DFT results

Zn$_2$Si$_2$SbAs$_3$ (C2) by AMSET without the carriers' screening of phonons (r²SCAN's bands fitted to HSE06's, with spin-orbit coupling) → hole drift mobility μ computed using AMSET at a carrier density of 10¹⁹ cm⁻³ and 600 K 98 cm²/Vs